DFT results

- (101)-oriented α-cristobalite SiO<sub>2</sub> with a single-silanol surface concentration of 4.9 × 10¹⁴ cm⁻², C atom (bonded to 3 H and C) of intact adsorbed AlH3(NEtMe2), coverage 0.61 per nm²: r2SCAN ΔSCF on r2SCAN+rVV10 geometries (remark: its lab check passed, but had no case like this) C 1s XPS binding energy referred to the vacuum level of the surface before adsorption and calibrated to a single measured peak 290.36 eV